| Crystal | Symmetry | Method | Result |
|---|---|---|---|
| Pd₆Au₂BP | R-3 | r2SCAN | principal component of the electric field gradient at the boron site -0.08 ×10²¹ V/m²; asymmetry parameter η of the B EFG tensor 0.00; B quadrupolar coupling constant CQ (absolute value) 0.082 MHz; highest nuclear quadrupole resonance frequency of boron 0.041 MHz; principal component of the electric field gradient at the phosphorus site 4.19 ×10²¹ V/m²; asymmetry parameter η of the P EFG tensor 0.00 |
| Ti₄CuZnN₂ | P-6m2 | r2SCAN | electron occupation of the 3d subshell per titanium atom 2.8; band center ε_3d − EF of occupied Ti states -2.35 eV; electron occupation of the 3d subshell per copper atom 9.7; band center ε_3d − EF of occupied Cu states -3.02 eV; electron occupation of the 3d subshell per zinc atom 9.9; band center ε_3d − EF of occupied Zn states -6.97 eV |
| RbKGa₃ | I4/mmm | r2SCAN | average Bader charge of Rb 0.67 e; average Bader charge of K 0.75 e; average Bader charge of Ga -0.47 e |
| RbKGeSe3 | P-1 | r²SCAN+rVV10 | electron effective mass along a direction 10° from [001] 0.68 m_e; effective mass of conduction electrons along a direction inclined 13° to the reciprocal lattice vector a* 1.5 m_e; effective mass of electrons at an angle of 10° to the crystallographic b axis 2.3 m_e |
| Cs₂MoSCl₅ | I4mm | r²SCAN+U+rVV10 | principal component of the electric field gradient at the cesium site 3.82 ×10²¹ V/m²; asymmetry parameter η of the Cs EFG tensor 0.24; Cs quadrupolar coupling constant CQ (absolute value) 0.317 MHz; highest nuclear quadrupole resonance frequency of cesium 0.067 MHz; principal component of the electric field gradient at the molybdenum site -1.23 ×10²¹ V/m²; asymmetry parameter η of the Mo EFG tensor 0.03 |
| Sr(OH)I·4H2O | P-1 | r²SCAN+rVV10 | CB effective mass mn* within the layers 0.38 m_e; m*_DOS (electrons) 0.41 m_e; effective density of states at the conduction band edge at 300 K 6.7e+18 cm⁻³; gap to the next-higher conduction band 1.64 eV; effective mass of holes 2.0 m_e; hole mass mh along the layers 1.4 m_e |
| Ba₄Pd₃Si | Pmm2 | r2SCAN | CIE 1976 lightness 71; CIELAB red-green coordinate a* 0.00; CIE b* 2; C*ab 2 |
| La₂Pt₃In₄ | Pnma | r2SCAN | closest Pt–In contact distance 2.73 Å; closest La–Pt contact distance 2.84 Å |